DFT results

[HSE06] tetragonal Mg2ScZn in P4mm, no. 99 (remark: doubtful: it includes the strain energy of another functional's geometry): formation energy per atom = -0.13 eV atom⁻¹
[HSE06] alpha-CuI2O6: calculated gap between the highest occupied and lowest unoccupied levels = 3.485 eV, maximum site-projected spin moment = 0.766 μB
[PET-OMAD-S (machine-learned potential)] SrIrZnSn in R3m, Sb substituting for Sn, 1 in 8: ΔE_sub = -0.25 eV
[BEEF-vdW] monoclinic CdSTe3Zn3 in Pm, no. 6, I_{Te} defect (site 3 of 6), 1 of 12 replaced (remark: doubtful: it includes the strain energy of another functional's geometry): ΔE_sub = 0.67 eV
[rMS-RPBEl] monoclinic FeNi3Pd2Pt2 in P2/m, no. 10: magnetic moment = 0.86 μB per atom
[SevenNet-l3i5 (machine-learned potential)] tetragonal AlCoMn2 in P4mm, no. 99: B0 = 186 GPa
[r2SCAN] TiAl3Ir4Co16 in P-43m (remark: doubtful): atomic volume = 12.0 Å³ per atom
[LDA] monoclinic S3TaTeW in Cm, no. 8, atomically thin sheet, 2-layer stack: average DOS within approximately ±0.2 eV of the Fermi level = 0.545 states/eV per atom
[r2SCAN] Mg2Pb3S3Se2 in Cm, neutral S vacancy (site 1 of 3), 30-atom cell, from the pure elements: E_f = 2.95 eV
[PBEsol+SOC] GeCu2O4 in C2/c, Cr substituting for Ge, 1 in 4: total spin moment per cell = 0.004 μB, maximum site-projected spin moment = 0.415 μB, highest atom-resolved orbital moment mL in absolute value = 0.025 μB
[MACE-MPA-0 (machine-learned potential)] In3Ga2P2As3 in Cm: atomic volume = 26.2 Å³ per atom
[PBEsol] Mg3Ga2Si3N8 in P-4: calculated largest spacing between adjacent energy levels near the Fermi level = 2.865 eV, calculated gap between the highest occupied and lowest unoccupied levels = 2.865 eV
[HSE06] rhombohedral AlCZr2 in R-3m, no. 166, (11-20) surface plane, thickness t = 6.6 Å (remark: doubtful: it includes the strain energy of another functional's geometry): surface energy per unit area = 2.29 J m-2
[HISS] Sr5N2S2 in C2/m: calculated minimum direct energy gap = 2.130 eV
[PBEsol] rhombohedral AsBa2Pd6Si in R-3m, no. 166: atomic volume = 20.7 Å³ per atom
[HSE12s] monoclinic As2Ge3P in C2/m, no. 12: calculated minimum direct energy gap = 1.102 eV, orientationally averaged effective hole mass (harmonic average) = 0.306 m_0
[PET-OMAD-S (machine-learned potential)] In10N2AsP5Sb2 in Pm: isotropic aggregate VP = 4.124 km s⁻¹, vt (polycrystal) = 2.059 km s⁻¹, ΘD (elastic) = 234.9 K
[r²SCAN+SOC] orthorhombic Ca3GaMg2 in Cmmm, no. 65: calculated VBM–CBM gap = 0.00 eV
[HSE06] hexagonal Ni3V in P6_3/mmc, no. 194, (0001) surface plane, thickness t = 8.2 Å: work function Φ = 4.82 eV
[HSE06] orthorhombic Ca3In3Mg2 in Immm, no. 71, (100) surface plane, thickness t = 11.7 Å: work function Φ = 3.51 eV
[r2SCAN] hexagonal CuSbYb in P6_3/mmc, no. 194, neutral V_{Yb} defect, periodic cell with 24 atoms: mean outward relaxation of the nearest neighbours around the defect = -0.023 Å, largest displacement magnitude among host-lattice atoms = 0.188 Å
[r2SCAN] SrCa5Ag6 in P2/m, neutral Ca vacancy (site 2 of 3), 24-atom cell: mean outward relaxation of the nearest neighbours around the defect = 0.070 Å, largest displacement magnitude among host-lattice atoms = 1.087 Å
[HLE17] triclinic Cs2H2SSe in P1, no. 1: calculated largest spacing between adjacent energy levels near the Fermi level = 4.109 eV, calculated gap between the highest occupied and lowest unoccupied levels = 4.109 eV
[rev-vdW-DF2] cubic In7Pd3 in Im-3m, no. 229, Ta_{In} defect (7-fold site), 1 of 28 replaced: average DOS within approximately ±0.4 eV of the Fermi level = 0.310 states/eV per atom